First-principles data

* orthorhombic CdDyCsTe3 in Cmcm: r²SCAN+rVV10 n(Cs 5p) per atom summed over filled states 6.0, occupied Cs 5p band center relative to the valence band maximum -8.54 eV, n(Dy 5d) per atom summed over filled states 1.9, n(Cd 4d) per atom summed over filled states 10, occupied Cd 4d band center relative to the valence band maximum -8.56 eV, n(Te 5s) per atom summed over filled states 1.8
* cubic Pd3Se4 in Fd-3m: DFT-r2SCAN n(Pd 4d) per atom summed over filled states 8.9, occupied Pd 4d band centre relative to EF -3.66 eV, n(Se 4p) per atom summed over filled states 4.3, occupied Se 4p band centre relative to EF -3.91 eV
* Sn5(BF4)F9 in P21/c: r²SCAN+rVV10 n(Sn 5s) per atom summed over filled states 1.7, occupied Sn 5s band center relative to the valence band maximum -2.96 eV, n(Sn 5p) per atom summed over filled states 0.9, occupied Sn 5p band center relative to the valence band maximum -3.31 eV, n(B 2p) per atom summed over filled states 0.8, occupied B 2p band center relative to the valence band maximum -6.83 eV
* InGa5Sn in P4/mmm: DFT-r2SCAN n(Ga 4p) per atom summed over filled states 1.8, occupied Ga 4p band centre relative to EF -3.95 eV, n(Sn 5s) per atom summed over filled states 1.4, occupied Sn 5s band centre relative to EF -6.64 eV, n(Sn 5p) per atom summed over filled states 2.3, occupied Sn 5p band centre relative to EF -3.35 eV
* cubic Cr21Mo2C6 in Fm-3m: DFT-r2SCAN n(Mo 4d) per atom summed over filled states 5.2, occupied Mo 4d band centre relative to EF -2.57 eV, n(Cr 3d) per atom summed over filled states 5.1, occupied Cr 3d band centre relative to EF -2.39 eV, n(C 2p) per atom summed over filled states 3.4, occupied C 2p band centre relative to EF -4.99 eV
* tetragonal Sn9La2Ca in P4/mmm: DFT-r2SCAN n(La 5d) per atom summed over filled states 2.4, occupied La 5d band centre relative to EF -2.95 eV, n(La 4f) per atom summed over filled states 0.2, occupied La 4f band centre relative to EF -1.25 eV, n(Sn 5s) per atom summed over filled states 1.6, occupied Sn 5s band centre relative to EF -7.04 eV
* YMg3Ru in P21/m: DFT-r2SCAN n(Y 4d) per atom summed over filled states 2.3, occupied Y 4d band centre relative to EF -1.80 eV, n(Ru 4d) per atom summed over filled states 7.9, occupied Ru 4d band centre relative to EF -1.67 eV
* orthorhombic Cu3La4Si in Pmm2: DFT-r2SCAN n(Si 3p) per atom summed over filled states 3.1, occupied Si 3p band centre relative to EF -1.96 eV